Computed values

r²SCAN gives rhombohedral SrNi2Al (R-3m, rhombohedral) a ΔEf of -0.32 eV atom⁻¹.
r²SCAN predicts that orthorhombic YPd2Al5 (Immm, orthorhombic) has a ΔEf of -0.71 eV atom⁻¹.
r²SCAN predicts that ScMg3Rh3 (Cmmm) has a ΔEf of -0.59 eV atom⁻¹.
r2SCAN+rVV10 predicts that hexagonal ordered Ba0.5Ca0.5Te (P63/mmc, hexagonal) has a ΔEf of -1.97 eV atom⁻¹.
r²SCAN predicts that orthorhombic NaSi2O4(OH)·H2O (Fdd2, orthorhombic) has a ΔEf of -2.18 eV atom⁻¹.
r²SCAN predicts that YFe5B2 (Immm) has a ΔEf of -0.22 eV atom⁻¹.
r²SCAN predicts that NbNi2Ir (Pmmn) has a ΔEf of -0.41 eV atom⁻¹.
r2SCAN+U gives triclinic Li5Ni4MnO10 (P-1, triclinic) a ΔEf of -1.66 eV atom⁻¹.
r2SCAN+rVV10 gives orthorhombic CsLiAg2Br4 (I222, orthorhombic) a ΔEf of -1.13 eV atom⁻¹.
r²SCAN predicts that tetragonal ScZrIn6 (P4/mmm, tetragonal) has a ΔEf of -0.34 eV atom⁻¹.
r²SCAN gives Y4RuRh (I41/amd) a ΔEf of -0.41 eV atom⁻¹.
r2SCAN+rVV10 gives trigonal CeSnCl6 (P-31c, trigonal) a ΔEf of -1.86 eV atom⁻¹.